Simulation summary

Q: What does r2SCAN give for Al5As2Sb3 in R3m, no. 160?
A: The hole mass (harmonic mean over directions) is 0.235 m_e.